Task: estimate the DFT-r2SCAN result for BaAlGe (P-6m2).
Answer: volume 28.5 Å³/atom

Task: estimate the r2SCAN+U result for Li3MoO4 (Pc).
Answer: volume 9.2 Å³/atom